First-principles data

Formula & Space group & Case & Functional & Remark & Result \\
\hline
monoclinic HfO2 & P21/c & +3% uniaxial strain along [001], other dimensions held & r²SCAN & doubtful: two programs disagree under PBEsol & mean distance to the nearest neighbour 2.070 Å; shortest distance from O to its first shell of neighbours 2.036 Å \\
orthorhombic Ba$_2$Hg$_3$Ga & Pmm2 & in the unit cell of Ba$_2$Ag$_3$Ga & GGA-PBEsol & - & mean distance to the nearest neighbour 2.917 Å; mean distance from the Hg site to its 3 nearest neighbours 2.757 Å \\
Au2C & P63/mmc & on the lattice of Au2B & GGA-PBEsol & - & mean distance to the nearest neighbour 2.293 Å; mean distance from the C site to its 6 nearest neighbours 2.293 Å \\
cubic Nb$_2$CrMn & Fm$\bar{3}$m & in the unit cell of Nb$_2$CrRu & r²SCAN & - & mean distance to the nearest neighbour 2.705 Å; mean distance from the Mn site to its 8 nearest neighbours 2.705 Å \\
tetragonal Cu$_2$ZnZrSe$_4$ & I$\bar{4}$2m & sheared by +3% between the [001] and [100] axes & r²SCAN & - & mean distance to the nearest neighbour 2.442 Å; shortest distance from Zr to its first shell of neighbours 2.556 Å; longest distance from Zr to its first shell of neighbours 2.566 Å \\
orthorhombic MgZnO$_2$ & Cmmm & biaxially strained by +1% in the (001) plane, cell otherwise fixed & r²SCAN & - & mean distance to the nearest neighbour 1.959 Å; shortest distance from O to its first shell of neighbours 1.948 Å; longest distance from O to its first shell of neighbours 2.020 Å \\
rhombohedral K$_2$LiAs & R3m & in the unit cell of K$_2$LiSb & GGA-PBEsol & - & mean distance to the nearest neighbour 3.208 Å; mean distance from the As site to its 3 nearest neighbours 2.987 Å \\
V2Se & P4/nmm & on the lattice of V2Te & r2SCAN+D3(BJ) & - & mean distance to the nearest neighbour 2.567 Å; mean distance from the Se site to its 9 nearest neighbours 2.850 Å \\
In4Co4BiSb3 & P-43m & +2% uniaxial strain along [110], other dimensions held & r²SCAN & - & mean distance to the nearest neighbour 2.666 Å; shortest distance from Bi to its first shell of neighbours 2.755 Å; longest distance from Bi to its first shell of neighbours 3.127 Å \\
tetragonal Al$_3$PSb$_2$ & I$\bar{4}$m2 & biaxially strained by +1% in the (110) plane, cell otherwise fixed & r²SCAN & - & mean distance to the nearest neighbour 2.562 Å; shortest distance from Al to its first shell of neighbours 2.470 Å; longest distance from Al to its first shell of neighbours 2.655 Å \\
monoclinic La$_2$YFe$_3$Si$_6$ & C2/m & sheared by +3.38% between the [100] and [010] axes & r²SCAN & - & mean distance to the nearest neighbour 2.485 Å; shortest distance from Y to its first shell of neighbours 3.010 Å; longest distance from Y to its first shell of neighbours 3.500 Å \\
tetragonal BaNiPF & P4/nmm & biaxially strained by +1.6% in the (001) plane, cell otherwise fixed & r²SCAN & - & mean distance to the nearest neighbour 2.453 Å; shortest distance from P to its first shell of neighbours 2.274 Å; longest distance from P to its first shell of neighbours 2.274 Å \\
hexagonal TiCu$_3$ & P6$_3$/mmc & in the unit cell of TiRh$_3$ & r²SCAN & - & mean distance to the nearest neighbour 2.664 Å; mean distance from the Cu site to its 12 nearest neighbours 2.700 Å \\
Au2Al2S3Se & C2 & on the lattice of Ag2Al2S3Se & r²SCAN & - & mean distance to the nearest neighbour 2.312 Å; mean distance from the Au site to its 4 nearest neighbours 2.682 Å \\
orthorhombic BaSrPt$_2$Ge$_6$ & Amm2 & uniaxially strained by -1.5% along [001], zero transverse strain & r²SCAN & - & mean distance to the nearest neighbour 2.671 Å; shortest distance from Ge to its first shell of neighbours 2.486 Å; longest distance from Ge to its first shell of neighbours 2.720 Å \\
tetragonal zircon BiVO$_4$ & I4$_1$/amd & uniaxially strained by +4.5% along [001], zero transverse strain & r²SCAN & - & mean distance to the nearest neighbour 1.842 Å; shortest distance from Bi to its first shell of neighbours 2.399 Å; longest distance from Bi to its first shell of neighbours 2.618 Å \\
NiAuTe & F-43m & on the lattice of NiCuTe & r²SCAN & - & mean distance to the nearest neighbour 2.522 Å; mean distance from the Au site to its 4 nearest neighbours 2.522 Å \\
rhombohedral V$_2$CSe$_2$ & R$\bar{3}$m & in the unit cell of Nb$_2$CSe$_2$ & r2SCAN+D3(BJ) & - & mean distance to the nearest neighbour 2.312 Å; mean distance from the V site to its 3 nearest neighbours 2.168 Å \\
CaNi3ZnAl & P2/m & -1.5% uniaxial strain along [100], other dimensions held & r²SCAN & - & mean distance to the nearest neighbour 2.513 Å; shortest distance from Zn to its first shell of neighbours 2.530 Å; longest distance from Zn to its first shell of neighbours 2.586 Å \\
orthorhombic ZrSi$_2$C$_3$ & Imm2 & biaxially strained by -3.6% in the (100) plane, cell otherwise fixed & HSE06 & - & mean distance to the nearest neighbour 1.875 Å; shortest distance from Zr to its first shell of neighbours 2.110 Å; longest distance from Zr to its first shell of neighbours 2.154 Å \\
orthorhombic Ga$_5$PAs$_4$ & Imm2 & in the unit cell of In$_5$PAs$_4$ & r²SCAN & - & mean distance to the nearest neighbour 2.604 Å; mean distance from the Ga site to its 4 nearest neighbours 2.628 Å \\
NbWAlCu & Pmm2 & on the lattice of NbWIrCu & r²SCAN & - & mean distance to the nearest neighbour 2.675 Å; mean distance from the Al site to its 12 nearest neighbours 2.753 Å \\
trigonal Pb$_2$SnSTe$_2$ & P3m1 & biaxially strained by +1.6% in the (0001) plane, cell otherwise fixed & r²SCAN & - & mean distance to the nearest neighbour 3.068 Å; shortest distance from Te to its first shell of neighbours 3.107 Å; longest distance from Te to its first shell of neighbours 3.419 Å \\
tetragonal Ga$_6$P$_2$As$_3$Sb & P$\bar{4}$m2 & biaxially strained by +3% in the (001) plane, cell otherwise fixed & HSE06 & - & mean distance to the nearest neighbour 2.494 Å; shortest distance from Sb to its first shell of neighbours 2.634 Å; longest distance from Sb to its first shell of neighbours 2.634 Å \\
trigonal In$_2$Al$_2$PSb$_3$ & P3m1 & in the unit cell of In$_2$Ga$_2$PSb$_3$ & r²SCAN & - & mean distance to the nearest neighbour 2.602 Å; mean distance from the Al site to its 4 nearest neighbours 2.633 Å \\
LuCoBN & P4/nmm & on the lattice of YCoBN & r²SCAN & - & mean distance to the nearest neighbour 1.858 Å; mean distance from the Lu site to its 5 nearest neighbours 2.426 Å \\
tetragonal SrZn$_4$Si$_3$ & P4/mmm & in the unit cell of CaZn$_4$Si$_3$ & r²SCAN & - & mean distance to the nearest neighbour 2.560 Å; mean distance from the Sr site to its 16 nearest neighbours 3.251 Å \\
KTaF6 & P42/mcm & on the lattice of AgTaF6 & r²SCAN & - & mean distance to the nearest neighbour 1.963 Å; mean distance from the K site to its 4 nearest neighbours 2.428 Å \\
Cd2Sn2S3Te & Amm2 & on the lattice of Pb2Sn2S3Te & rVV10 & - & mean distance to the nearest neighbour 2.717 Å; mean distance from the Cd site to its 5 nearest neighbours 2.999 Å \\
monoclinic Ca$_2$Os$_2$Ge$_2$C & C2/m & sheared by +1.2% between the [010] and [001] axes & r²SCAN & - & mean distance to the nearest neighbour 2.271 Å; shortest distance from Os to its first shell of neighbours 1.867 Å; longest distance from Os to its first shell of neighbours 1.867 Å \\
rhombohedral Hf$_2$Ta$_3$Pt & R$\bar{3}$m & in the unit cell of Hf$_2$V$_3$Pt & r²SCAN & - & mean distance to the nearest neighbour 2.701 Å; mean distance from the Ta site to its 6 nearest neighbours 2.570 Å \\
ZrPbTe & P4/nmm & on the lattice of ZrGeTe & GGA-PBEsol & - & mean distance to the nearest neighbour 2.835 Å; mean distance from the Pb site to its 8 nearest neighbours 2.861 Å \\